DFT (r2SCAN) run on LiNbO3-type lithium metatantalate, Co interstitial (remark: this charge state isn't settled) finished: nearest-neighbour Co–O distance, charge state +6 = 1.84 Å, nearest-neighbour Co–O distance, charge state +5 = 1.85 Å
DD-RSH-CAM run on dysprosium(III) oxide (Ia-3), Co interstitial finished: nearest-neighbour Co–O distance, charge state +5 = 1.83 Å, nearest-neighbour Co–O distance, charge state +3 = 1.90 Å, nearest-neighbour Co–O distance, charge state +2 = 1.93 Å, nearest-neighbour Co–O distance, charge state +1 = 2.25 Å, nearest-neighbour Co–O distance, charge state 0 = 1.96 Å, nearest-neighbour Co–O distance, charge state -1 = 1.84 Å
DD-RSH-CAM run on ordered Hf0.5Zr0.5O2 (P-1), Hf-site Co, ordered alloy (remark: this charge state isn't settled) finished: nearest-neighbour Co–O distance, charge state +3 = 1.77 Å, magnitude of the Co displacement from its lattice site for defect charge +3 = 0.63 Å
hybrid DFT (HSE06) run on B-niobia, Co interstitial finished: nearest-neighbour Co–O distance, charge state +7 = 1.81 Å, nearest-neighbour Co–O distance, charge state +4 = 1.77 Å, nearest-neighbour Co–O distance, charge state +3 = 1.85 Å, nearest-neighbour Co–O distance, charge state +2 = 1.97 Å, nearest-neighbour Co–O distance, charge state +1 = 2.02 Å
hybrid DFT (HSE06) run on cubic yttrium(III) oxide (Ia-3), Co interstitial finished: nearest-neighbour Co–O distance, charge state +4 = 1.93 Å, nearest-neighbour Co–O distance, charge state +3 = 1.99 Å, nearest-neighbour Co–O distance, charge state +2 = 1.93 Å, nearest-neighbour Co–O distance, charge state +1 = 2.24 Å, nearest-neighbour Co–O distance, charge state 0 = 1.81 Å, nearest-neighbour Co–O distance, charge state -1 = 1.84 Å